Formula, Case, Theory, Remark, Se 3d core-level binding energy shift from the defect-free crystal [eV], Initial-state term of ΔEB(Se 3d) (defective minus perfect crystal) [eV], Final-state relaxation contribution to the Se 3d BE shift from the perfect-lattice value [eV]
sphalerite zinc monoselenide, "zinc–selenium divacancy (V_Zn–V_Se), charge 0, atom: Se with 3 Zn at 2.38 to 2.40 Å, 2.3 Å from the defect", r2SCAN ΔSCF, "such values missed their lab check, which had only other elements", -0.76, -0.80, 0.04